Formula & System & Functional & Remark & Stretching force constant between copper and each of its 3 nearest arsenic atoms [eV/Å²] & Stretching force constant between copper and each of its 3 nearest indium atoms [eV/Å²] \\
\hline
ZB InAs & Cu interstitial, q = +1 & r2SCAN & the host's gap nearly or wholly closes in this functional & 2.2 & 1.7 \\